Computed values

Task: estimate the r2SCAN+rVV10 result for SrMg2Sb2 (No. 164).
Answer: magnetic moment 0.00 μB per atom

Task: estimate the HSE result for Na6SnBr8 (No. 225).
Answer: magnetic moment 0.00 μB per atom